First-principles data

MS2 run on Te8I (#5), distant dopant pair (remark: doubtful: it includes the strain energy of another functional's geometry) finished: interaction energy of the pair (negative for attraction) = -0.177 eV
r2SCAN meta-GGA run on TiGeSi (010) (#44), 7.0-Å-thick slab finished: work function = 4.31 eV
r2SCAN meta-GGA run on PbSn2Si2Ge5 (#5) (remark: doubtful: it includes the strain energy of another functional's geometry) finished: energy of mixing from Sn2Si3Ge5 and Sn2Pb3Ge5 in the C2 structure = 10.58 meV/atom
GGA-PBE run on MoAl2 (Cmmm), (010) surface, 12.1 Å film finished: surface energy = 1.85 J/m2